{"formula": "Hf₅In₃", "sg": "P6₃/mcm", "case": "Hf-site W (8-fold site), substituted fraction x = 1/20", "xc": "DFT (r2SCAN)", "unit-cell edge length a [angstrom]": 8.378, "c lattice constant [angstrom]": 5.737, "mean dopant–neighbour distance over the 8 closest atoms [angstrom]": 2.866, "ΔV_atom/V_atom [%]": -1.364}
{"formula": "SrSiO3", "sg": "Pm-3m", "case": "Ir substituting for Si, 12.5% Ir", "xc": "DFT (r2SCAN)", "unit-cell edge length a [angstrom]": 3.699, "mean dopant–neighbour distance over the 6 closest atoms [angstrom]": 1.983, "ΔV_atom/V_atom [%]": 3.458}
{"formula": "IrAg₂NiAl₄", "sg": "Fmm2", "xc": "DFT (r2SCAN)", "unit-cell edge length a [angstrom]": 6.077, "unit-cell edge length b [angstrom]": 6.067, "c lattice constant [angstrom]": 12.34, "ρ_calc [g/cm³]": 8.389, "mean NN distance [angstrom]": 2.602, "average distance between Ag and its 12 nearest neighbours [angstrom]": 2.775}
{"formula": "Mg2Ni3B", "sg": "R-3m", "xc": "DFT (r2SCAN)", "unit-cell edge length a [angstrom]": 4.835, "c lattice constant [angstrom]": 10.22}